[DFT-r2SCAN] molybdenum(IV) oxide (MoO2) [I4/m, #87]: visible light transmittance of a film 200 nm thick = 9 %